{"compound": "NaTi2SbO6", "space_group": "P4mm", "method": "r²SCAN", "electric field gradient Vzz at Na [×10²¹ V/m²]": 0.65, "sodium electric field gradient (EFG) asymmetry parameter": 0.00, "unsigned quadrupole coupling constant (QCC) of Na [MHz]": 1.64, "maximum sodium nuclear quadrupole resonance (NQR) frequency [MHz]": 0.820, "electric field gradient Vzz at Ti [×10²¹ V/m²]": -1.29, "titanium electric field gradient (EFG) asymmetry parameter": 0.70}
{"compound": "AsIn2", "space_group": "P-3m1", "method": "r²SCAN+rVV10", "electric field gradient Vzz at In [×10²¹ V/m²]": -3.51, "indium electric field gradient (EFG) asymmetry parameter": 0.00, "unsigned quadrupole coupling constant (QCC) of In [MHz]": 65.5, "maximum indium nuclear quadrupole resonance (NQR) frequency [MHz]": 10.9, "electric field gradient Vzz at As [×10²¹ V/m²]": 3.35, "arsenic electric field gradient (EFG) asymmetry parameter": 0.00}
{"compound": "BPdPt", "space_group": "Pmn21", "method": "r²SCAN", "electric field gradient Vzz at Pd [×10²¹ V/m²]": -5.10, "palladium electric field gradient (EFG) asymmetry parameter": 0.90, "unsigned quadrupole coupling constant (QCC) of Pd [MHz]": 81.4, "maximum palladium nuclear quadrupole resonance (NQR) frequency [MHz]": 21.9, "electric field gradient Vzz at B [×10²¹ V/m²]": 0.60, "boron electric field gradient (EFG) asymmetry parameter": 0.60}
{"compound": "KMo2O8Y", "space_group": "Pbcn", "method": "r²SCAN", "electric field gradient Vzz at Mo [×10²¹ V/m²]": -8.68, "molybdenum electric field gradient (EFG) asymmetry parameter": 0.39, "unsigned quadrupole coupling constant (QCC) of Mo [MHz]": 4.62, "maximum molybdenum nuclear quadrupole resonance (NQR) frequency [MHz]": 1.35}
{"compound": "C4H14Ga2N2Se5", "space_group": "C2/c", "method": "r²SCAN+rVV10", "electric field gradient Vzz at N [×10²¹ V/m²]": 1.74, "nitrogen electric field gradient (EFG) asymmetry parameter": 0.62, "unsigned quadrupole coupling constant (QCC) of N [MHz]": 0.862, "maximum nitrogen nuclear quadrupole resonance (NQR) frequency [MHz]": 0.780, "electric field gradient Vzz at Ga [×10²¹ V/m²]": -1.30, "gallium electric field gradient (EFG) asymmetry parameter": 0.81}
{"compound": "InY3Zn2", "space_group": "P4/mmm", "method": "r²SCAN", "electric field gradient Vzz at Zn [×10²¹ V/m²]": 0.44, "zinc electric field gradient (EFG) asymmetry parameter": 0.00, "unsigned quadrupole coupling constant (QCC) of Zn [MHz]": 1.28, "maximum zinc nuclear quadrupole resonance (NQR) frequency [MHz]": 0.385, "electric field gradient Vzz at In [×10²¹ V/m²]": -9.33, "indium electric field gradient (EFG) asymmetry parameter": 0.00}
{"compound": "AgCuF5", "space_group": "P-1", "method": "r²SCAN+U", "electric field gradient Vzz at Ag [×10²¹ V/m²]": -21.3, "silver electric field gradient (EFG) asymmetry parameter": 0.13, "electric field gradient Vzz at Cu [×10²¹ V/m²]": 21.1, "copper electric field gradient (EFG) asymmetry parameter": 0.90, "unsigned quadrupole coupling constant (QCC) of Cu [MHz]": 112, "maximum copper nuclear quadrupole resonance (NQR) frequency [MHz]": 63.1}
{"compound": "BLa2MnPt6", "space_group": "R-3m", "method": "r²SCAN", "electric field gradient Vzz at La [×10²¹ V/m²]": 4.73, "lanthanum electric field gradient (EFG) asymmetry parameter": 0.00, "unsigned quadrupole coupling constant (QCC) of La [MHz]": 23.6, "maximum lanthanum nuclear quadrupole resonance (NQR) frequency [MHz]": 5.05, "electric field gradient Vzz at Mn [×10²¹ V/m²]": -9.02, "manganese electric field gradient (EFG) asymmetry parameter": 0.00}